First-principles data

formula & space group & system & method & remark & electron effective mass [electron masses] & expt. \\
\hline
ilmenite lithium niobate & - & under uniaxial strain of +2.25% in the [1-100] direction, other dimensions fixed & vdW-DF-cx & doubtful & 2.24 & - \\
MgZn3STe3 & Amm2, No. 38 & - & AM05 & - & 0.10 & - \\
lanthanum tantalate & Pbca, No. 61 & under biaxial strain of +1.2% in the (001) plane & HSE06 & - & 0.59 & - \\
C2Cl6Br5SeTa & Cmc21 & - & r2SCAN+D3(BJ) & doubtful & 2.26 & - \\
PbGe2Cl6 & C2/m, No. 12 & uniaxial strain ε = -1% along [100] & r2SCAN & - & 0.54 & - \\
C14H18Br2At2N2 & P-1 & -1.5% uniaxial strain along [100] & PBEsol & doubtful: the cell isn't fully relaxed & 3.62 & - \\
Li14P2N6O3 & P-3, No. 147 & - & r2SCAN & doubtful & 0.69 & - \\
wurtzite ZnSe & P63mc & - & PBEsol & - & 0.10 & ZnSe (F-43m): electron mass = 0.16 m_e (zone-centre band edge, estimated for 0 K) \\
Au2CdSiSe4 & Pmn2_1, No. 31 & - & r2SCAN+D4 & - & 0.50 & - \\
K2MgCl2I2 & I4/mmm & - & optB88-vdW & - & 0.46 & - \\
Bi2GeO5 & Cmc2_1, No. 36 & uniaxial strain ε = -3.6% along [010] & PBEsol & - & 0.49 & - \\
ScSeF & P63mc & - & PBEsol & - & 1.52 & - \\
SrCdF4 & Cmcm, No. 63 & - & PBEsol & - & 0.52 & - \\
Ag2MgSiO4 & I-4 & - & r2SCAN & - & 0.39 & - \\
InTaO4 & Cmcm & -2.4% biaxial strain in the (001) plane & AM05 & - & 0.60 & - \\
Sn2SiSSe5 & P3m1, No. 156 & - & r2SCAN+rVV10 & - & 0.50 & - \\
Y3ScO6 & R3, No. 146 & under uniaxial strain of +1.6% in the [0001] direction, other dimensions fixed & r2SCAN & doubtful & 1.76 & - \\
In4GaAlSb6 & Cm, No. 8 & - & r2SCAN & doubtful: the gap is so narrow that the bands may be inverted & 0.02 & - \\
C12H14Cl4N4O2Pt & P-1 & at 3 GPa & r2SCAN+D3(BJ) & - & 2.78 & - \\
potassium hexafluoroantimonate & Fm-3m, No. 225 & uniaxial strain ε = +1% along [001] & PBEsol & - & 1.12 & - \\
LiAgAl2Se4 & I-42m & - & LDA (VWN) & - & 0.19 & - \\
Ti2SiGeO8 & Pmma, No. 51 & using the Sn2SiGeO8 cell parameters & N12 & - & 0.73 & - \\
Ag2PtF6 & P-3m1, No. 164 & - & rev-vdW-DF2 & - & 1.25 & - \\
Mg4SeSTe2 & P1 & - & r2SCAN & - & 0.25 & - \\